Relaxed structures from a DFT study of SiH2OC(CF3)(CHC(CF3)(O)) adsorbed on Rh(100)

They can include metastable forms and reference structures, such as a clean host or a free molecule. Learned potentials proposed many of the starting structures, and made any amorphous part.

A slab (C5F6H3O2Rh125Si), relaxed in rev-vdW-DF2 with the first 75 atoms held:
142
Lattice="13.4753 0 0 0 13.4753 0 0 0 25" pbc="T T F"
Rh 0 0 6
Rh 2.695 0 6
Rh 5.39 0 6
Rh 8.085 0 6
Rh 10.78 0 6
Rh 0 2.695 6
Rh 2.695 2.695 6
Rh 5.39 2.695 6
Rh 8.085 2.695 6
Rh 10.78 2.695 6
Rh 0 5.39 6
Rh 2.695 5.39 6
Rh 5.39 5.39 6
Rh 8.085 5.39 6
Rh 10.78 5.39 6
Rh 0 8.085 6
Rh 2.695 8.085 6
Rh 5.39 8.085 6
Rh 8.085 8.085 6
Rh 10.78 8.085 6
Rh 0 10.78 6
Rh 2.695 10.78 6
Rh 5.39 10.78 6
Rh 8.085 10.78 6
Rh 10.78 10.78 6
Rh 1.348 1.348 7.906
Rh 4.043 1.348 7.906
Rh 6.738 1.348 7.906
Rh 9.433 1.348 7.906
Rh 12.128 1.348 7.906
Rh 1.348 4.043 7.906
Rh 4.043 4.043 7.906
Rh 6.738 4.043 7.906
Rh 9.433 4.043 7.906
Rh 12.128 4.043 7.906
Rh 1.348 6.738 7.906
Rh 4.043 6.738 7.906
Rh 6.738 6.738 7.906
Rh 9.433 6.738 7.906
Rh 12.128 6.738 7.906
Rh 1.348 9.433 7.906
Rh 4.043 9.433 7.906
Rh 6.738 9.433 7.906
Rh 9.433 9.433 7.906
Rh 12.128 9.433 7.906
Rh 1.348 12.128 7.906
Rh 4.043 12.128 7.906
Rh 6.738 12.128 7.906
Rh 9.433 12.128 7.906
Rh 12.128 12.128 7.906
Rh 0 0 9.811
Rh 2.695 0 9.811
Rh 5.39 0 9.811
Rh 8.085 0 9.811
Rh 10.78 0 9.811
Rh 0 2.695 9.811
Rh 2.695 2.695 9.811
Rh 5.39 2.695 9.811
Rh 8.085 2.695 9.811
Rh 10.78 2.695 9.811
Rh 0 5.39 9.811
Rh 2.695 5.39 9.811
Rh 5.39 5.39 9.811
Rh 8.085 5.39 9.811
Rh 10.78 5.39 9.811
Rh 0 8.085 9.811
Rh 2.695 8.085 9.811
Rh 5.39 8.085 9.811
Rh 8.085 8.085 9.811
Rh 10.78 8.085 9.811
Rh 0 10.78 9.811
Rh 2.695 10.78 9.811
Rh 5.39 10.78 9.811
Rh 8.085 10.78 9.811
Rh 10.78 10.78 9.811
Rh 4.044 1.345 11.739
Rh 9.429 1.349 11.727
Rh 12.132 1.349 11.729
Rh 1.356 1.355 11.741
Rh 6.725 1.36 11.744
Rh 1.353 4.035 11.736
Rh 4.044 4.033 11.736
Rh 6.737 4.042 11.741
Rh 9.438 4.048 11.726
Rh 12.127 4.04 11.727
Rh 1.362 6.736 11.732
Rh 6.724 6.73 11.745
Rh 9.432 6.74 11.724
Rh 12.121 6.752 11.72
Rh 1.345 9.435 11.728
Rh 4.042 9.431 11.723
Rh 6.739 9.434 11.723
Rh 9.435 9.436 11.727
Rh 12.131 9.434 11.734
Rh 1.346 12.128 11.724
Rh 4.043 12.129 11.72
Rh 6.739 12.132 11.725
Rh 9.433 12.129 11.729
Rh 12.125 12.128 11.728
Rh 4.047 6.721 11.753
Rh 8.115 5.405 13.548
Rh 2.694 13.452 13.549
Rh 8.085 -0.001 13.555
Rh 10.78 0.006 13.555
Rh 8.109 2.691 13.553
Rh 10.778 2.696 13.554
Rh 13.455 2.705 13.553
Rh 0.005 5.408 13.581
Rh 2.686 5.424 13.591
Rh 5.407 5.417 13.621
Rh 10.791 5.394 13.556
Rh 2.699 8.112 13.555
Rh 5.394 8.113 13.557
Rh 8.086 8.095 13.554
Rh 10.774 8.086 13.556
Rh 13.471 8.086 13.559
Rh 0.003 10.784 13.557
Rh 2.696 10.783 13.554
Rh 5.388 10.784 13.555
Rh 8.083 10.783 13.554
Rh 10.781 10.782 13.557
Rh 5.393 13.459 13.551
Rh 13.473 13.469 13.551
Rh 2.658 2.659 13.668
Rh 5.415 2.697 13.669
C 4.04 2.756 15.593
C 5.264 3.557 15.635
O 5.272 4.884 15.552
C 2.661 3.239 15.666
Si 0.972 5.552 15.704
O 2.462 4.607 15.813
H 4.165 1.743 15.979
H 1.512 6.847 16.227
F 7.564 3.537 16.332
F 0.453 2.538 16.353
F 2.076 1.099 16.592
F 6.427 1.691 16.642
C 1.782 2.42 16.625
C 6.332 3.044 16.618
H 0.032 5.001 16.73
F 1.958 2.844 17.898
F 6.026 3.448 17.874

A slab (C5F6H3O2Rh125Si), relaxed in rev-vdW-DF2 with the first 75 atoms held:
142
Lattice="13.4753 0 0 0 13.4753 0 0 0 25" pbc="T T F"
Rh 0 0 6
Rh 2.695 0 6
Rh 5.39 0 6
Rh 8.085 0 6
Rh 10.78 0 6
Rh 0 2.695 6
Rh 2.695 2.695 6
Rh 5.39 2.695 6
Rh 8.085 2.695 6
Rh 10.78 2.695 6
Rh 0 5.39 6
Rh 2.695 5.39 6
Rh 5.39 5.39 6
Rh 8.085 5.39 6
Rh 10.78 5.39 6
Rh 0 8.085 6
Rh 2.695 8.085 6
Rh 5.39 8.085 6
Rh 8.085 8.085 6
Rh 10.78 8.085 6
Rh 0 10.78 6
Rh 2.695 10.78 6
Rh 5.39 10.78 6
Rh 8.085 10.78 6
Rh 10.78 10.78 6
Rh 1.348 1.348 7.906
Rh 4.043 1.348 7.906
Rh 6.738 1.348 7.906
Rh 9.433 1.348 7.906
Rh 12.128 1.348 7.906
Rh 1.348 4.043 7.906
Rh 4.043 4.043 7.906
Rh 6.738 4.043 7.906
Rh 9.433 4.043 7.906
Rh 12.128 4.043 7.906
Rh 1.348 6.738 7.906
Rh 4.043 6.738 7.906
Rh 6.738 6.738 7.906
Rh 9.433 6.738 7.906
Rh 12.128 6.738 7.906
Rh 1.348 9.433 7.906
Rh 4.043 9.433 7.906
Rh 6.738 9.433 7.906
Rh 9.433 9.433 7.906
Rh 12.128 9.433 7.906
Rh 1.348 12.128 7.906
Rh 4.043 12.128 7.906
Rh 6.738 12.128 7.906
Rh 9.433 12.128 7.906
Rh 12.128 12.128 7.906
Rh 0 0 9.811
Rh 2.695 0 9.811
Rh 5.39 0 9.811
Rh 8.085 0 9.811
Rh 10.78 0 9.811
Rh 0 2.695 9.811
Rh 2.695 2.695 9.811
Rh 5.39 2.695 9.811
Rh 8.085 2.695 9.811
Rh 10.78 2.695 9.811
Rh 0 5.39 9.811
Rh 2.695 5.39 9.811
Rh 5.39 5.39 9.811
Rh 8.085 5.39 9.811
Rh 10.78 5.39 9.811
Rh 0 8.085 9.811
Rh 2.695 8.085 9.811
Rh 5.39 8.085 9.811
Rh 8.085 8.085 9.811
Rh 10.78 8.085 9.811
Rh 0 10.78 9.811
Rh 2.695 10.78 9.811
Rh 5.39 10.78 9.811
Rh 8.085 10.78 9.811
Rh 10.78 10.78 9.811
Rh 1.354 1.346 11.724
Rh 12.132 1.342 11.721
Rh 4.057 1.361 11.741
Rh 6.734 1.355 11.733
Rh 9.43 1.354 11.731
Rh 1.351 4.043 11.723
Rh 9.442 4.043 11.726
Rh 12.135 4.041 11.721
Rh 6.731 4.052 11.744
Rh 1.344 6.74 11.722
Rh 4.044 6.736 11.736
Rh 6.721 6.719 11.749
Rh 12.12 6.742 11.727
Rh 1.345 9.437 11.726
Rh 4.039 9.44 11.724
Rh 6.732 9.438 11.724
Rh 9.44 9.432 11.728
Rh 12.124 9.429 11.733
Rh 1.348 12.129 11.729
Rh 4.045 12.137 11.728
Rh 6.74 12.128 11.726
Rh 9.435 12.124 11.726
Rh 12.13 12.125 11.729
Rh 4.047 4.041 11.751
Rh 9.411 6.707 11.759
Rh 10.811 2.688 13.543
Rh 2.658 5.389 13.545
Rh 2.68 8.099 13.545
Rh 5.396 8.129 13.547
Rh 8.095 13.452 13.544
Rh 0.004 0.004 13.554
Rh 2.701 0.006 13.556
Rh 5.391 -0.001 13.558
Rh 8.139 2.622 13.58
Rh 0.011 2.694 13.555
Rh 2.688 2.687 13.553
Rh 8.096 5.389 13.63
Rh 10.799 5.386 13.553
Rh 13.47 5.39 13.553
Rh 8.071 8.081 13.572
Rh 10.774 8.084 13.56
Rh 13.473 8.082 13.556
Rh 0.001 10.779 13.556
Rh 2.698 10.786 13.554
Rh 5.386 10.8 13.555
Rh 8.087 10.77 13.556
Rh 10.781 10.781 13.556
Rh 10.786 13.473 13.554
Rh 5.447 2.715 13.671
Rh 5.307 5.49 13.722
O 7.739 3.807 15.214
C 6.481 3.364 15.493
C 5.388 4.324 15.604
C 5.561 5.755 15.803
Si 7.6 7.683 15.824
H 4.443 3.908 15.962
O 6.78 6.228 16.2
F 7.414 1.329 16.39
F 3.21 5.889 16.35
F 4.354 7.757 16.378
H 6.844 8.806 16.468
C 6.492 2.294 16.597
C 4.436 6.421 16.609
H 8.862 7.46 16.594
F 5.281 1.694 16.722
F 6.78 2.873 17.789
F 4.66 6.263 17.932

A slab (C5F6H3O2Rh125Si), relaxed in rev-vdW-DF2 with the first 75 atoms held:
142
Lattice="13.4753 0 0 0 13.4753 0 0 0 25" pbc="T T F"
Rh 0 0 6
Rh 2.695 0 6
Rh 5.39 0 6
Rh 8.085 0 6
Rh 10.78 0 6
Rh 0 2.695 6
Rh 2.695 2.695 6
Rh 5.39 2.695 6
Rh 8.085 2.695 6
Rh 10.78 2.695 6
Rh 0 5.39 6
Rh 2.695 5.39 6
Rh 5.39 5.39 6
Rh 8.085 5.39 6
Rh 10.78 5.39 6
Rh 0 8.085 6
Rh 2.695 8.085 6
Rh 5.39 8.085 6
Rh 8.085 8.085 6
Rh 10.78 8.085 6
Rh 0 10.78 6
Rh 2.695 10.78 6
Rh 5.39 10.78 6
Rh 8.085 10.78 6
Rh 10.78 10.78 6
Rh 1.348 1.348 7.906
Rh 4.043 1.348 7.906
Rh 6.738 1.348 7.906
Rh 9.433 1.348 7.906
Rh 12.128 1.348 7.906
Rh 1.348 4.043 7.906
Rh 4.043 4.043 7.906
Rh 6.738 4.043 7.906
Rh 9.433 4.043 7.906
Rh 12.128 4.043 7.906
Rh 1.348 6.738 7.906
Rh 4.043 6.738 7.906
Rh 6.738 6.738 7.906
Rh 9.433 6.738 7.906
Rh 12.128 6.738 7.906
Rh 1.348 9.433 7.906
Rh 4.043 9.433 7.906
Rh 6.738 9.433 7.906
Rh 9.433 9.433 7.906
Rh 12.128 9.433 7.906
Rh 1.348 12.128 7.906
Rh 4.043 12.128 7.906
Rh 6.738 12.128 7.906
Rh 9.433 12.128 7.906
Rh 12.128 12.128 7.906
Rh 0 0 9.811
Rh 2.695 0 9.811
Rh 5.39 0 9.811
Rh 8.085 0 9.811
Rh 10.78 0 9.811
Rh 0 2.695 9.811
Rh 2.695 2.695 9.811
Rh 5.39 2.695 9.811
Rh 8.085 2.695 9.811
Rh 10.78 2.695 9.811
Rh 0 5.39 9.811
Rh 2.695 5.39 9.811
Rh 5.39 5.39 9.811
Rh 8.085 5.39 9.811
Rh 10.78 5.39 9.811
Rh 0 8.085 9.811
Rh 2.695 8.085 9.811
Rh 5.39 8.085 9.811
Rh 8.085 8.085 9.811
Rh 10.78 8.085 9.811
Rh 0 10.78 9.811
Rh 2.695 10.78 9.811
Rh 5.39 10.78 9.811
Rh 8.085 10.78 9.811
Rh 10.78 10.78 9.811
Rh 4.044 1.342 11.739
Rh 9.43 1.346 11.725
Rh 12.123 1.339 11.733
Rh 1.343 1.355 11.734
Rh 6.74 1.351 11.726
Rh 1.347 4.046 11.721
Rh 4.046 4.044 11.726
Rh 6.737 4.039 11.732
Rh 9.43 4.043 11.729
Rh 12.128 4.038 11.724
Rh 1.348 6.74 11.723
Rh 4.048 6.743 11.724
Rh 6.74 6.735 11.73
Rh 9.431 6.735 11.728
Rh 12.123 6.738 11.72
Rh 1.346 9.427 11.741
Rh 6.746 9.418 11.709
Rh 9.434 9.43 11.722
Rh 12.136 9.44 11.736
Rh 4.026 9.453 11.746
Rh 1.356 12.122 11.74
Rh 6.737 12.132 11.726
Rh 9.431 12.131 11.725
Rh 4.028 12.13 11.754
Rh 12.141 12.118 11.757
Rh 2.703 2.727 13.531
Rh 13.454 2.711 13.545
Rh 13.467 8.047 13.544
Rh 2.697 8.078 13.545
Rh 5.399 8.085 13.547
Rh 8.093 10.775 13.546
Rh 10.745 10.775 13.549
Rh 8.079 0.001 13.559
Rh 10.754 0.009 13.558
Rh 5.406 2.682 13.554
Rh 8.087 2.692 13.555
Rh 10.774 2.693 13.553
Rh 2.689 5.399 13.578
Rh 5.392 5.387 13.581
Rh 8.087 5.389 13.555
Rh 10.784 5.388 13.554
Rh 13.473 5.387 13.55
Rh 8.085 8.087 13.553
Rh 10.777 8.082 13.553
Rh 5.437 10.76 13.555
Rh 0.009 13.472 13.608
Rh 5.381 13.46 13.617
Rh 2.665 0.075 13.673
Rh 2.796 10.788 13.695
Rh 13.38 10.767 13.668
H 4.04 5.386 14.714
Si 4.225 12.091 15.235
O 1.292 10.639 15.253
C 0.421 11.584 15.615
C 0.7 13.023 15.585
C 2.104 0.043 15.701
F 1.23 2.263 16.146
H 13.436 0.128 16.157
H 5.099 11.427 16.274
O 3.042 12.66 16.312
F 3.379 1.946 16.443
C 2.171 1.343 16.521
F 12.587 9.825 16.598
C 12.926 11.123 16.714
F 11.788 11.86 16.708
F 1.937 1.077 17.826
F 0.034 11.286 17.927
